First-principles data

With r2SCAN meta-GGA, we obtain for LaAgOSe (P4/nmm) an EFG V_zz (Ag) of -1.75 ×10²¹ V/m², a quadrupole asymmetry parameter for silver of 0.00, an EFG V_zz (La) of 10.8 ×10²¹ V/m², a quadrupole asymmetry parameter for lanthanum of 0.00, a La quadrupolar coupling constant C_Q (absolute value) of 53.7 MHz and a highest ν_NQR(La) of 11.5 MHz. With r2SCAN+rVV10, we obtain for Er1 K2 Pu1 Te4 (P2/m, monoclinic) a separation of the two highest valence bands in the VBM spin channel of 0.11 eV. Calculations on Ir2 La6 Se1 Te3 (C2/m, monoclinic) with r2SCAN+rVV10 yield a number of 5s electrons per tellurium atom in filled states of 1.6, an occupied Te 5s band centre relative to E_F of -11.59 eV, a number of 5p electrons per tellurium atom in filled states of 4.5, an occupied Te 5p band centre relative to E_F of -3.25 eV, a number of 4p electrons per selenium atom in filled states of 4.5 and an occupied Se 4p band centre relative to E_F of -4.15 eV. With r2SCAN meta-GGA, we obtain for Ga1 Ni2 (P6₃/mmc, hexagonal) a number of 3d electrons per nickel atom in filled states of 8.9, an occupied Ni 3d band centre relative to E_F of -1.81 eV, a number of 4s electrons per gallium atom in filled states of 1.3, an occupied Ga 4s band centre relative to E_F of -7.40 eV, a number of 4p electrons per gallium atom in filled states of 2.5 and an occupied Ga 4p band centre relative to E_F of -4.03 eV. With r2SCAN+U, we obtain for F11 Hf2 Na1 V1 (C2/m, monoclinic) a distance between the nearest hafnium and fluorine atoms of 1.95 Å, a distance between the nearest vanadium and fluorine atoms of 2.08 Å and a distance between the nearest sodium and fluorine atoms of 2.20 Å. Calculations on Al1 Mg4 Pt5 (P4/mmm, tetragonal) with r2SCAN meta-GGA yield a σ_abs/V for a small spherical nanoparticle in water at λ = 400–700 nm of 19 μm²/μm³ and a σ_abs/V for a small spherical nanoparticle in water at λ = 700–1350 nm of 4.9 μm²/μm³. With r2SCAN meta-GGA, we obtain for SrAu4Zn (C2/m) an optical reflectivity R at 450 nm of 59 %, an optical reflectivity R at 550 nm of 72 %, an optical reflectivity R at 633 nm of 72 % and an optical reflectivity R at 650 nm of 73 %. Calculations on Cs1 In1 P2 Rb2 (Ibam, orthorhombic) with r2SCAN+rVV10 yield a Rb quadrupolar coupling constant C_Q (absolute value) of 24.2 MHz, a highest ν_NQR(Rb) of 12.7 MHz, an EFG V_zz (In) of -1.93 ×10²¹ V/m², a quadrupole asymmetry parameter for indium of 0.55, an In quadrupolar coupling constant C_Q (absolute value) of 36.0 MHz and a highest ν_NQR(In) of 5.85 MHz. Calculations on Pt2 Rh2 Ti3 (C2/m, monoclinic) with r2SCAN meta-GGA yield an electronic density of states N(E_F) with SO coupling of 0.70 per eV per atom and an atomisation energy per atom including spin-orbit effects of 5.85 eV atom⁻¹. Calculations on ZnAl4S7 (Pmn21) with r2SCAN+rVV10 yield an EFG V_zz (Zn) of 14.2 ×10²¹ V/m², a quadrupole asymmetry parameter for zinc of 0.05, a Zn quadrupolar coupling constant C_Q (absolute value) of 41.9 MHz and a highest ν_NQR(Zn) of 12.6 MHz. Calculations on C₁₈H₁₅BrNO₃P (P-1, triclinic) with r2SCAN+rVV10 yield a V/N of 10.8 Å³ per atom. Calculations on Ge1 Pa2 S6 (Pnnm, orthorhombic) with r2SCAN+rVV10 yield a number of 6d electrons per protactinium atom in filled states of 2.7, a number of 5f electrons per protactinium atom in filled states of 1.6, a centroid of the occupied Pa 5f PDOS (E_VBM = 0) of -1.76 eV, a number of 4s electrons per germanium atom in filled states of 1.9, a centroid of the occupied Ge 4s PDOS (E_VBM = 0) of -5.90 eV and a number of 4p electrons per germanium atom in filled states of 1.7.